Calculated properties

NaAg3ZrSe2S2 in Cmm2, orthorhombic by GAM → harmonic mean of the directional hole effective masses 0.834 m0, Voigt–Reuss–Hill shear modulus 9.66 GPa, E_VRH 25.28 GPa, highest phonon frequency at q = 0 for the cell used in the calculation 334.1 cm^-1, energy of mixing ΔE_mix (reference states: NaAg3ZrSe4 and NaAg3ZrS4, both in space group P-43m) -1.301 meV/atom, VRH Poisson's ratio 0.309
VZrCN in R-3m, rhombohedral by MACE-MPA-0 (machine-learned potential) → lowest optical-branch frequency at the BZ center (negative for an imaginary mode) 36.51 cm^-1
MgYAl4 intermetallic in Immm, orthorhombic by GGA-PBEsol → atomic volume 19.5 A^3/atom
GeSi5 in R3, neutral Ge-on-Si antisite (site 6 of 6), 48-atom cell, Si-rich by OFR2 (remark: doubtful: it includes the strain energy of another functional's geometry) → defect formation enthalpy ΔH_f -0.09 eV
GaAlS3 (gallium aluminum sulfide) in Cmc21, orthorhombic, 2D slab, 1 ML by rVV10 → E_f -0.94 eV/atom
RhAu3Cu4 in C2/m, (100) surface, 10.0 Å film by GGA-PBEsol → E_surf 1.70 J m-2
VSn2 intermetallic in P6422, hexagonal, (0001) surface plane, thickness t = 4.9 Å by HSE → magnetization M 1.17 μ_B/atom
LaMnAl3 in Pm-3m, neutral N interstitial, 40-atom cell by r²SCAN → DOS near E_F (about ±0.4 eV) 0.312 states/eV per atom